r2SCAN gives Hf₆NiSn₂ (space group P6̄2m, no. 189) a Hf–Ni nearest-neighbor distance of 2.58 Å and a Hf–Sn nearest-neighbor distance of 2.98 Å. r2SCAN+rVV10 predicts that AgAuI₂Cl₂ (space group C2/c, no. 15) has an Au–Cl nearest-neighbor distance of 2.32 Å, an Au–I nearest-neighbor distance of 2.67 Å and an Ag–Cl nearest-neighbor distance of 2.72 Å. r2SCAN+U+rVV10 predicts that K₂MoBr₆ (space group I4/m, no. 87) has a Mo–Br nearest-neighbor distance of 2.53 Å and a K–Br nearest-neighbor distance of 3.39 Å. r2SCAN+rVV10 predicts that Rb2UGeTe4 (space group P2/m) has a U–Te nearest-neighbor distance of 3.03 Å, a Ge–Te nearest-neighbor distance of 3.04 Å and a Rb–Te nearest-neighbor distance of 3.61 Å. r2SCAN gives SrPdCu2Ga (space group Imm2) a Cu–Ga nearest-neighbor distance of 2.45 Å, a Pd–Ga nearest-neighbor distance of 2.48 Å and a Sr–Pd nearest-neighbor distance of 3.25 Å. r2SCAN predicts that CdThF6 (space group Fm-3m) has a Cd–F nearest-neighbor distance of 2.22 Å and a Th–F nearest-neighbor distance of 2.23 Å. r2SCAN gives SrCa₂Pd (space group Pnma, no. 62) a Ca–Pd nearest-neighbor distance of 2.97 Å and a Sr–Pd nearest-neighbor distance of 3.06 Å. r2SCAN+rVV10 gives RbBiBr4 (space group C2/c) a Bi–Br nearest-neighbor distance of 2.77 Å and a Rb–Br nearest-neighbor distance of 3.37 Å. r2SCAN gives Y₂Pt₅Ga₄ (space group Fmmm, no. 69) a Pt–Ga nearest-neighbor distance of 2.47 Å and an Y–Ga nearest-neighbor distance of 3.15 Å. r2SCAN gives half-Heusler TaRuSb a Ru–Sb nearest-neighbor distance of 2.66 Å and a Ta–Ru nearest-neighbor distance of 2.66 Å. r2SCAN predicts that MgCu₄As₂ (space group P4₂/mnm, no. 136) has a Cu–As nearest-neighbor distance of 2.41 Å and a Mg–As nearest-neighbor distance of 2.91 Å. r2SCAN gives Cu₂FeInS₄ (space group I4̄2m, no. 121) a Fe–S nearest-neighbor distance of 2.29 Å, a Cu–S nearest-neighbor distance of 2.30 Å and an In–S nearest-neighbor distance of 2.48 Å. r2SCAN predicts that Co₃Ir₇ (space group C2/m, no. 12) has a Co–Ir nearest-neighbor distance of 2.61 Å and an Ir–Ir nearest-neighbor distance of 2.63 Å. r2SCAN predicts that Ag₃Au₂Bi₂ (space group C2/m, no. 12) has an Ag–Au nearest-neighbor distance of 2.81 Å and an Au–Bi nearest-neighbor distance of 3.00 Å. r2SCAN+rVV10 predicts that CsAg₂TaTe₄ (space group Ama2, no. 40) has a Ta–Te nearest-neighbor distance of 2.62 Å, an Ag–Te nearest-neighbor distance of 2.75 Å and a Cs–Te nearest-neighbor distance of 3.78 Å. r2SCAN+rVV10 predicts that W₂MoTe₂S₄ (space group P6̄m2, no. 187) has a W–S nearest-neighbor distance of 2.43 Å and a Mo–Te nearest-neighbor distance of 2.68 Å. r2SCAN predicts that LaAuIn (space group Imm2, no. 44) has an Au–In nearest-neighbor distance of 2.80 Å, a La–Au nearest-neighbor distance of 3.30 Å and a La–In nearest-neighbor distance of 3.31 Å. r2SCAN predicts that YMg₃Pt₂ (space group Pmc2₁, no. 26) has a Mg–Pt nearest-neighbor distance of 2.63 Å and an Y–Pt nearest-neighbor distance of 2.90 Å. r2SCAN predicts that La2PtAuAl6 (space group P4mm) has a Pt–Al nearest-neighbor distance of 2.46 Å, an Au–Al nearest-neighbor distance of 2.52 Å and a La–Al nearest-neighbor distance of 3.23 Å. r2SCAN+rVV10 predicts that chlorine(IV) oxide (ClO₂) (space group Pbca, no. 61) has a Cl–O nearest-neighbor distance of 1.47 Å. r2SCAN predicts that Pd₂AuGa (space group Fmmm, no. 69) has a Pd–Ga nearest-neighbor distance of 2.56 Å and an Au–Ga nearest-neighbor distance of 2.66 Å. r2SCAN+rVV10 gives C₁₂H₁₂CoN₁₀O₂ (space group P2₁/c, no. 14) an O–H nearest-neighbor distance of 0.99 Å, a C–H nearest-neighbor distance of 1.08 Å, a N–N nearest-neighbor distance of 1.31 Å, a C–N nearest-neighbor distance of 1.33 Å and a Co–N nearest-neighbor distance of 2.09 Å. r2SCAN gives La₂CuMnS₅ (space group Cmc2₁, no. 36) a Cu–S nearest-neighbor distance of 2.27 Å, a Mn–S nearest-neighbor distance of 2.38 Å and a La–S nearest-neighbor distance of 2.90 Å. r2SCAN+rVV10 predicts that Tl₂In₂Se₃ (space group C2/m, no. 12) has an In–Se nearest-neighbor distance of 2.64 Å and a Tl–Se nearest-neighbor distance of 3.25 Å.